DFT results

Task: estimate the rev-vdW-DF2 result for CuCo2Al3 (space group I4/mmm) (sheared by +6.75% between the [100] and [001] axes).
Answer: density of states within about 0.4 eV of the Fermi level 0.505 states/eV per atom

Task: estimate the r2SCAN+D4 result for Ba4Cu2Au (space group P1) (P1-ordered).
Answer: density of states within about 0.4 eV of the Fermi level 0.779 states/eV per atom

Task: estimate the LDA result for Sn3Si3C4Ge2 (space group Cm) (-1.6% biaxial strain parallel to (001)).
Answer: density of states within about 0.4 eV of the Fermi level 0.142 states/eV per atom

Task: estimate the MGGAC result for Al6W5Ru (space group Immm).
Answer: density of states within about 0.4 eV of the Fermi level 0.606 states/eV per atom

Q: What does HSE06+D3(BJ) give for HfSnSe2Te2 (space group P3m1) (remark: doubtful: the average over energy may be far from the value at the Fermi level itself, and can even change the other way)?
A: The density of states within about 0.4 eV of the Fermi level is 0.115 states/eV per atom.

Task: estimate the mBEEF result for Zr3IrCoNiAl3 (space group P-6).
Answer: density of states within about 0.4 eV of the Fermi level 0.502 states/eV per atom

Task: estimate the GGA-PBEsol result for ScMo2AlIn3 (space group Cm).
Answer: density of states within about 0.4 eV of the Fermi level 0.565 states/eV per atom, shear modulus (Hill average) 62.45 GPa, Young's modulus (Hill average) 160.4 GPa, highest zone-centre vibration of the computed cell 324.1 cm⁻¹, energy relative to the Fmm2 order 1.753 meV/atom and Poisson's ratio (Hill average) 0.284

Q: What does GGA-PBEsol give for CsCl-type VRu?
A: The density of states within about 0.4 eV of the Fermi level is 1.650 states/eV per atom.

Task: estimate the r²SCAN result for Cr2Ru3Rh3Cd4 (space group Pmmm) (remark: doubtful).
Answer: density of states within about 0.4 eV of the Fermi level 0.852 states/eV per atom, spin polarisation near the Fermi level 10.84 % and largest spin moment on one atom 1.942 μB

Task: estimate the LDA result for NbTe2 (space group P-6m2) (-3% uniaxial strain along [1-100]).
Answer: density of states within about 0.4 eV of the Fermi level 0.794 states/eV per atom

Task: estimate the LDA result for TaSn3Se6Te2 (space group P-6m2).
Answer: density of states within about 0.4 eV of the Fermi level 0.517 states/eV per atom

Q: What does GGA-PBEsol give for ZrTi3B2 (space group P-1) (+1.5% equibiaxial strain in (100), other strain components zero)?
A: The density of states within about 0.4 eV of the Fermi level is 0.799 states/eV per atom, the energy relative to the unstrained cell is 6.772 meV/atom and the mean in-plane stress, positive in tension is 5.103 GPa.

Q: What does GGA-PBEsol give for Mn4SnSe8 (space group R-3m) (without spin polarization)?
A: The density of states within about 0.4 eV of the Fermi level is 1.471 states/eV per atom and the energy relative to the ferromagnetic start is 697.2 meV per Mn atom.

Q: What does WC give for Pd4CuAgSn2 (space group P4/nmm) (at p = 4 GPa)?
A: The density of states within about 0.4 eV of the Fermi level is 0.391 states/eV per atom.

Q: What does AM05 give for Ta11Cr (space group Cmmm)?
A: The density of states within about 0.4 eV of the Fermi level is 1.252 states/eV per atom.

Q: What does OFR2 give for MnFe11Ir4 (space group Pm-3m) (-1.6% biaxial strain parallel to (001))?
A: The density of states within about 0.4 eV of the Fermi level is 0.841 states/eV per atom, the spin polarisation near the Fermi level is 14.28 %, the largest spin moment on one atom is 2.806 μB, the energy relative to the unstrained cell is 6.471 meV/atom and the mean in-plane stress, positive in tension is -4.772 GPa.

Task: estimate the r²SCAN result for Cr2TiW2N5 (space group P3m1) (P3m1 chemical order, 5% hetero-pairs).
Answer: density of states within about 0.4 eV of the Fermi level 0.456 states/eV per atom, spin polarisation near the Fermi level 62.08 % and largest spin moment on one atom 1.805 μB

Task: estimate the r²SCAN result for Ca2CoCuO4 (space group Immm) (Immm chemical order, 100% hetero-pairs).
Answer: density of states within about 0.4 eV of the Fermi level 0.281 states/eV per atom, spin polarisation near the Fermi level -94.22 % and largest spin moment on one atom 2.363 μB

Task: estimate the GGA-PBEsol result for CaYCo (space group Cmcm) (without spin polarization).
Answer: density of states within about 0.4 eV of the Fermi level 1.247 states/eV per atom and energy relative to the ferromagnetic start -0.78 meV per Co atom

Task: estimate the r2SCAN+SOC result for La3YAu4Pb4 (space group C2/m).
Answer: density of states within about 0.4 eV of the Fermi level 0.380 states/eV per atom

Task: estimate the r²SCAN result for YRu3AlSn (space group P63/mmc) (+3.6% biaxial strain parallel to (0001)).
Answer: density of states within about 0.4 eV of the Fermi level 1.045 states/eV per atom, energy relative to the unstrained cell 34.80 meV/atom and mean in-plane stress, positive in tension 7.907 GPa

Task: estimate the r²SCAN result for Co6Sn5Al (space group Cmmm).
Answer: density of states within about 0.4 eV of the Fermi level 0.236 states/eV per atom, spin polarisation near the Fermi level 12.85 % and largest spin moment on one atom 1.019 μB

Task: estimate the GGA-PBEsol result for Ta4WMo3 (space group Fmmm).
Answer: density of states within about 0.4 eV of the Fermi level 0.746 states/eV per atom and energy relative to the Pmmm order 0.603 meV/atom

Q: What does GGA-PBEsol give for Ti2CN (space group P-3m1)?
A: The density of states within about 0.4 eV of the Fermi level is 0.334 states/eV per atom.

Task: estimate the LDA result for CrGaBr2F (space group P4/mmm) (ferromagnetic).
Answer: density of states within about 0.4 eV of the Fermi level 0.187 states/eV per atom, spin polarisation near the Fermi level 90.28 % and largest spin moment on one atom 3.106 μB

Task: estimate the GGA-PBEsol result for Rh4Ni3PtGe4 (space group P-43m) (at p = 12 GPa).
Answer: density of states within about 0.4 eV of the Fermi level 0.421 states/eV per atom

Task: estimate the GGA-PBEsol result for CoPd3Pt3 (space group R3m) (without spin polarization).
Answer: density of states within about 0.4 eV of the Fermi level 1.772 states/eV per atom

Task: estimate the rVV10 result for TaMo3S7Se (space group Cm).
Answer: density of states within about 0.4 eV of the Fermi level 0.302 states/eV per atom

Q: What does optB88-vdW give for Ti2NbMo5 (space group P42/mmc)?
A: The density of states within about 0.4 eV of the Fermi level is 0.967 states/eV per atom.

Task: estimate the HSE result for In3Al3N4As2 (space group P3m1).
Answer: density of states within about 0.4 eV of the Fermi level 0.106 states/eV per atom

Task: estimate the r²SCAN result for Pt5Cu7 (space group Cm).
Answer: density of states within about 0.4 eV of the Fermi level 0.584 states/eV per atom

Task: estimate the MS-PBEl result for La4Bi3Te (space group P2/c).
Answer: density of states within about 0.4 eV of the Fermi level 0.343 states/eV per atom